r2SCAN meta-GGA gives BaPdCuGa (space group R3m) (+3% biaxial strain in (0001), no Poisson relaxation) (remark: without LO-TO splitting) a maximum zone-center phonon frequency (no LO-TO splitting) of 167 cm⁻¹.